Task: estimate the r²SCAN result for Ba1 O4 Y2 (space group Fd-3m, no. 227).
Answer: computed band gap E_g 3.89 eV